First-principles data

Compound, Case, Theory, Remark, Initial-state O 1s binding-energy shift (relative to its element's mean in the defect-free film) [eV], Initial-state O 1s binding-energy shift (relative to the same atom without the defect) [eV]
low-density a-InGaZnO₄ (ρ = 5.53 g/cm³), "O atom (bonded to 1 In, 2 Ga and 1 Zn; 3.97 Å from the defect) at an O vacancy holding two H (charge 0; as two H on metals; the missing O was bonded to 2 In and 1 Zn; nearest metals In at 2.0 Å, Zn at 2.1 Å, In at 2.1 Å, Zn at 3.6 Å and Zn at 3.6 Å)", r2SCAN, not checked against measurements; a learned potential made the glass; with the core hole its sign may differ, 0.04, 0.10